With DFT (PBE), we obtain for a (110)-oriented surface of tetragonal AlGaNiPd in P4mm (d_slab = 4.2 Å) an average DOS within approximately ±0.2 eV of the Fermi level of 0.585 states/eV per atom.

With DFT (PBEsol), we obtain for a (100)-oriented surface of tetragonal Mn2CaGe2 in I4/mmm (d_slab = 3.9 Å) an average DOS within approximately ±0.2 eV of the Fermi level of 0.735 states/eV per atom, an electron spin polarization in an energy window around EF of -14.61 % and a largest on-site spin moment of 2.918 μB.

Calculations on the (001) surface of TiW2 in Fmmm (20.0 Å film) with DFT (PBEsol) yield an average DOS within approximately ±0.2 eV of the Fermi level of 0.997 states/eV per atom.

With PBE+D3(BJ), we obtain for a 2D form of hexagonal niobium disulfide in P63/mmc (5 layers thick) an average DOS within approximately ±0.2 eV of the Fermi level of 0.848 states/eV per atom.

With DFT (PBE), we obtain for the (100) surface of WMoSi4 in C2/m (3.9 Å film) an average DOS within approximately ±0.2 eV of the Fermi level of 1.110 states/eV per atom.

Calculations on monoclinic MoNbS4 in Cm with optB88-vdW yield an average DOS within approximately ±0.2 eV of the Fermi level of 0.503 states/eV per atom.

With DFT (PBEsol), we obtain for rhombohedral Nb3TaC4 in R-3m an average DOS within approximately ±0.2 eV of the Fermi level of 0.358 states/eV per atom.

Calculations on orthorhombic MoW in Cmme with DFT (LDA) yield an average DOS within approximately ±0.2 eV of the Fermi level of 0.529 states/eV per atom and a ⟨vF⟩ of 7.537 10⁵ m/s.

Calculations on a thin film exposing the (110) face of titanium dioxide (ca. 13 Å thick, outermost oxygen exchanged for selenium) with WC (remark: doubtful) yield an average DOS within approximately ±0.2 eV of the Fermi level of 0.209 states/eV per atom.

With DFT (LDA), we obtain for a 2D form of monoclinic WTa2S6 in Cm (thickness 1 layer) an average DOS within approximately ±0.2 eV of the Fermi level of 0.549 states/eV per atom.

Calculations on a (11-20)-oriented surface of rhombohedral LiGeSi in R3m (d_slab = 5.8 Å) with PBEsol+D3(BJ)+SOC yield an average DOS within approximately ±0.2 eV of the Fermi level of 0.265 states/eV per atom.

With DFT (PBE), we obtain for orthorhombic Ti3HfN2 in Amm2 an average DOS within approximately ±0.2 eV of the Fermi level of 0.470 states/eV per atom.

Calculations on a sheet of FeS in P4/nmm (2 layers) with r2SCAN+rVV10 (remark: doubtful) yield an average DOS within approximately ±0.2 eV of the Fermi level of 0.441 states/eV per atom.

With LDA (VWN), we obtain for a thin film exposing the (100) face of InAg (film thickness ca. 12 Å, Miller indices {101} in the underlying tetragonal lattice, Sn substitution at the outermost In positions) (remark: doubtful) an average DOS within approximately ±0.2 eV of the Fermi level of 0.424 states/eV per atom.

Calculations on a (001)-oriented surface of orthorhombic hafnium digermanide in Cmcm (d_slab = 7.5 Å) with DFT (PBE) yield an average DOS within approximately ±0.2 eV of the Fermi level of 0.377 states/eV per atom.

With DFT (LDA), we obtain for a (001) film of NiSi (about 11 Å thick, with Ge for the outermost Si) an average DOS within approximately ±0.2 eV of the Fermi level of 0.397 states/eV per atom.

Calculations on a (100)-oriented surface of orthorhombic Ru2PAs in Pmn21 (d_slab = 6.4 Å) with DFT (PBEsol) yield an average DOS within approximately ±0.2 eV of the Fermi level of 0.844 states/eV per atom.

Calculations on a (001)-oriented surface of monoclinic TiGeSi in C2/c (d_slab = 10.8 Å) with vdW-DF2 yield an average DOS within approximately ±0.2 eV of the Fermi level of 0.642 states/eV per atom.

With DFT (PBE), we obtain for a (100)-oriented surface of tetragonal Ru2LaAs2 in I4/mmm (d_slab = 6.3 Å) an average DOS within approximately ±0.2 eV of the Fermi level of 0.749 states/eV per atom.

Calculations on a thin film exposing the (110) face of AlCr2 (ca. 8 Å thick, outermost aluminum exchanged for silicon) with DFT (LDA) yield an average DOS within approximately ±0.2 eV of the Fermi level of 0.858 states/eV per atom.

With DFT (PBEsol), we obtain for a (001)-oriented surface of orthorhombic CrTa2Si6 in C222 (d_slab = 6.5 Å) (remark: doubtful) an average DOS within approximately ±0.2 eV of the Fermi level of 0.883 states/eV per atom.

With DFT (r2SCAN), we obtain for a (0001) film of Cu (about 10 Å thick, with Au for the outermost Cu) an average DOS within approximately ±0.2 eV of the Fermi level of 0.288 states/eV per atom.

With DFT (PBE), we obtain for a (10-10)-oriented surface of epsilon-titanium monoxide (d_slab = 7.3 Å) an average DOS within approximately ±0.2 eV of the Fermi level of 0.744 states/eV per atom.

Calculations on the (010) surface of Fe3Co in Cmmm (4.0 Å film) with DFT (PBE) yield an average DOS within approximately ±0.2 eV of the Fermi level of 0.952 states/eV per atom, an electron spin polarization in an energy window around EF of -43.15 % and a largest on-site spin moment of 2.628 μB.